According to ωB97X-D3(BJ), gaseous AlHEt2⁻ (doublet, anion of: diethylhydridoaluminium) (remark: the ion is at best metastable) has an Al–H distance (center to ligand) of 1.646 Å, an Al–C distance (center to ligand) of 2.020 Å, an angle between two Al–C bonds of 110 deg, a min ∠C-Al-H of 110 deg and a largest C–Al–H bond angle of 111 deg. At the HSE06 on r2SCAN geometries level, a Zn atom (bonded to 4 O; 2.92 Å from the defect) at an O vacancy (charge +2; the missing O was bonded to 1 In, 1 Ga and 2 Zn; nearest metals Ga at 1.9 Å, In at 2.4 Å, Zn at 2.4 Å, Zn at 2.9 Å and Zn at 3.0 Å) in amorphous In-Ga-Zn oxide (In:Ga:Zn = 3:1:2) (remark: such values missed their lab check; a learned potential made the glass; includes a lasting rearrangement of the glass) shows a ⁶⁷Zn quadrupole coupling C_Q (eQV_zz/h) of 15.5 MHz. At the transition-state theory on HSE06-D3(BJ)//r2SCAN+rVV10 level, the reaction C3H9Si* + NH3 → C3H11NSi + H* at a full inhibitor layer of (dimethylamino)trimethylsilane (bound by SiMe3(NMe2) + H* → SiC3H9* + C2H7N; 0.7 per nm²) on SiOCH, modeled as methylated amorphous SiO2 with 2.8 Si-CH3 and 1.4 OH per nm² (1.45 nm² supercell, gas pressure 10 Pa) (remark: r2SCAN+rVV10 missed its lab check on layers' densities and losses; one patch of a glass that a learned potential made; the slab may have a lower form) shows a log10 of the net rate per site in s⁻¹ at 150 °C, ignoring competing reactions of -14.0, a log10 of the net rate per site in s⁻¹ at 250 °C, ignoring competing reactions of -11.2, a log10 of the net rate per site in s⁻¹ at 350 °C, ignoring competing reactions of -9.4 and a log10 of the net rate per site in s⁻¹ at 450 °C, ignoring competing reactions of -8.0. At the DFT (r2SCAN) level, Cl substituting for Ni at the Σ5 (310)[001] symmetric tilt grain boundary in fluorite NiSi2 (Ni substitutional site, 1.2 Å off the boundary plane, 1 solute/0.92 nm²) (remark: not checked against measurements; the solute relaxes over 1 Å off that site) shows a ΔE_seg from a substitutional site in bulk NiSi2 (negative = attractive) of -2.38 eV. At the PBEsol on r2SCAN+rVV10 geometries level, a substrate-free ZrO2 film with a thickness of 8 cation layers, cut parallel to the (110) plane of the polar Pca21 crystal (polar axis: c, biaxial strain: -1.5%, adsorbates: none) (remark: not checked against measurements) shows a surface energy γ (mean of both faces, relative to the equally strained crystal) of 1.6 J/m^2, a formation energy from unstrained monoclinic (P21/c) bulk of 515.0 meV per cation, an E_rel of the parent bulk at equal strain (ref. unstrained bulk m-phase, P21/c) of 65.3 meV per cation and an unsigned vacuum potential jump ΔV_vac between opposite faces of 0.01 eV. According to transition-state theory on rev-vdW-DF2//r2SCAN+rVV10, tricarbonyl(2,3-dimethylbutadiene)ruthenium adsorbed on a-Ta2O5 (4.7 OH/nm²) (1.27 nm² supercell, gas pressure 10 Pa) (remark: not checked against measurements; one patch of a glass that a learned potential made; the slab has a lower form) has a log10 θeq of the intact molecule at 250 °C, neglecting reactions of -5.9. According to LAK, interstitial O in a stack of monoclinic HfO2(010) between TiN(001) electrodes with 7.5 more O per nm² (2.4 Å inside the electrode from interface 1, 9.4×10¹³ per cm²) (remark: one site in one model; the defect moves or rebonds away from this site) has a Bader charge of the O atom of -1.43 e. According to rev-vdW-DF2, Sc(N(CH3)2)3 adsorbed on Sc/Si-terminated ScSi(010) (axes c < a < b) (remark: this method missed its lab check; the program warned about an electronic state) has an adsorption energy ΔE_ads (exothermic negative) of -3.82 eV and a formation energy w.r.t. Sc(s) + CH4(g) + NH3(g) + H2(g) of 0.96 eV.